Q: What does r²SCAN give for CoPtPdSi3 (P4mm) (at 5 GPa)?
A: The cell volume per atom is 12.6 A^3/atom.